Li2CoCrO4 (space group P2/m) | a learned potential, Reuss's bound at 300 K, on a structure that the potential relaxed and DFT didn't | Reuss bulk modulus at 300 K from a machine-learning interatomic potential: 139.2 GPa
NbOI2 (space group Pmn21) | r²SCAN+D4 | formation enthalpy: -1.5 eV per atom
VO2F (space group Cc) | LDA | calculated minimum direct energy gap: 1.37 eV
Pd2In3 (space group P-3m1) | GGA-PBEsol | calculated energy gap: 0.0 eV
Na3Ga3S4 (space group C2/m), gap: HSE06, wavelength: 1550, thickness: 500 | r²SCAN | calculated EP at the smallest direct gap: 0.00 eV
LiCaCu2As2 (space group P-3m1) | isotropic Eliashberg theory in PBEsol | Tc (isotropic Migdal–Eliashberg): 0.0 K
Rb2Br3ClF2 (space group I4mm), gap: HSE06, wavelength: 589, thickness: 500 | r²SCAN with independent particles and HSE06's gap, at long wavelengths | independent-particle refractive index in the long-wavelength limit: 1.76 | independent-particle birefringence Δn in the long-wavelength limit: 0.675
SeOCl2 (space group Pnma) | r²SCAN+D4 | mean atomic volume: 24 Å3/atom
YAuO2 (space group R-3m) | r²SCAN | highest hole effective mass in any crystal direction: 5.10 m_e | splitting between the top two valence bands at the VBM: 0.59 eV | closest approach in energy of the next band to the lowest conduction band in the vicinity of the CBM: 1.76 eV | minimum energy spacing between the highest and second-highest valence bands near the band edge: 0.48 eV | mean effective mass m* of the heavier charge carrier: 1.03 m_e | electron–hole mass asymmetry (larger mean mass divided by smaller): 2.35
SrZn2N2 (space group P-3m1) | HSE | Nv*K* (electrons, HSE06): 0.9 | electron density-of-states effective mass (HSE06): 0.17 m_e | me* (HSE06, lightest direction): 0.17 m_e | me* (HSE06, heaviest direction): 0.18 m_e | minimum vertical separation between the two lowest conduction bands near the CBM (HSE06): 2.57 eV | assured Nv*K* for electrons (HSE06): 0.9
Na2Tl (space group I4/mmm) | r²SCAN | magnetization M: 0.0 μ_B/atom
Pt4Al4Si3 (space group P-43m) | r²SCAN | width of the hyperbolic energy window: 0.00 eV | chroma: 14 | lightness in CIE L*a*b* colour space: 87 | a* value: -4 | colour coordinate b*: 13 | minimum plasma energy over polarizations: 3.98 eV
AcTaO4 (space group P21/c) | r²SCAN | low-frequency dielectric constant: 35
Cs2ScInBr6 (space group Fm-3m), gap: G0W0, wavelength: 589, thickness: 500 | r²SCAN+rVV10 | calculated EP at the smallest direct gap: 0.06 eV
Li2NiSi (space group F-43m) | r²SCAN, from the optical spectrum | ωp,intra: 7.05 eV
HgWO4 (space group C2/c) | HSE06, of the electrons alone, at long wavelengths | birefringence: 0.231 | refractive index n: 2.038
wülfingite (Zn(OH)2) | r²SCAN+rVV10 | orientation-averaged dn/dp: 7.12 10⁻³ per GPa | stress-optical constant C_max: 13.5 per TPa | highest AO figure of merit for longitudinal acoustic waves: 3.38 10⁻¹⁵ s³/kg | highest value of the Brillouin figure n⁷p²/(ρv): 103.6 10⁻⁹ m² s/kg
Mg2PdPt4Zn3 (space group Pmm2) | r²SCAN | formation enthalpy: -0.7 eV per atom
BaHI (space group P4/nmm), carriers: electrons | HSE06 with spin-orbit coupling where it matters | conduction-band effective mass: 0.47 m_e
K2HfCl6 (space group P21/c) | r²SCAN | formation enthalpy: -2.3 eV per atom [measured: K2HfCl6 (Fm-3m): formation enthalpy = -1957 kJ/mol (298 K)]
Ca3Al8B12 (space group P4/mmm), wavelength: 555, thickness: 10 | GGA-PBEsol | minimum plasma energy over polarizations: 2.05 eV | ratio of the second-largest to the largest principal plasma energy: 1 | reflectance at 555 nm: 67 % | localised surface plasmon Q factor (−ε1/ε2) for 555 nm light: 0.28 | lightness in CIE L*a*b* colour space: 86 | a* value: -3
ZrPdIn (space group P-62m) | r²SCAN+rVV10 | mean atomic volume: 19 Å3/atom
Bi2PoTe2 (space group R-3m) | r²SCAN+D4 | formation enthalpy: -0.2 eV per atom
RbSrI3 (space group Pnma) | r²SCAN | magnetization M: 0.0 μ_B/atom